We ran r2SCAN on MgHgSeTe (P3m1, No. 156) and found that its elastic constant C33 is 67.86 GPa, its elastic constant C44 is 11.87 GPa, its Poisson's ratio from the Hill-averaged bulk and shear moduli is 0.347, its polycrystalline longitudinal sound velocity is 3.269 km/s, its polycrystalline transverse sound velocity is 1.583 km/s and its elastic Debye temperature θD is 168.6 K.